Computed values

crystal & space group & case & functional & remark & result \\
\hline
ordered In0.5Ga1.5O3 & Cm, #8 & - & PBE & - & electron effective mass m* 0.22 m_0 \\
AlMn & Pm-3m, #221 & - & PBEsol & without LO-TO splitting & maximum zone-center phonon frequency (no LO-TO splitting) 346 1/cm \\
ScIn2GaN4 & P3m1 & at 7.5 GPa & HSE06 & - & calculated minimum direct band gap 2.042 eV \\
LiZrNbAg & Pmm2, #25 & - & PBEsol+D3(BJ)-ATM & - & V/N 17 Å^3/atom \\
ordered W0.75Mo0.25C & Amm2, #38 & uniaxial ε_[100] = +2.25%, ε_⊥ = 0 & LAK & - & D(E) averaged from about 0.2 eV below to about 0.2 eV above E_F 0.140 states/eV per atom \\
In3GaSb4 & P-43m & - & PBE+D3 & - & V/N 34 Å^3/atom \\
WMnZn & Ama2 & - & PET-OMat-S (machine-learned potential) & - & V/N 13 Å^3/atom \\
MgCdZn2S4 & Amm2 & +3.6% biaxial strain in the (010) plane, other dimensions held & r²SCAN & - & electron effective mass m* 0.19 m_0 \\
ordered Ta0.4Nb0.6P & P-6m2, #187 & - & rSCAN & - & calculated E_g 0.0 eV \\
Ti2W2AlC3 & P3m1, #156 & uniaxial ε_[0001] = +2%, ε_⊥ = 0 & r²SCAN & - & ⟨d_NN⟩ 2.224 angstrom; minimum first-shell distance around C 2.078 angstrom; largest C–ligand distance in the first coordination shell 2.231 angstrom \\
MoSeTe & Pm, #6 & uniaxially strained by +0.5% along [001] & HSE06@PBE & - & calculated minimum direct band gap 1.232 eV \\
Mg3Cd3SeTe5 & P3m1 & +3% shear strain between [11-20] and [1-100] & HSE06@PBE & - & calculated E_g 1.8 eV \\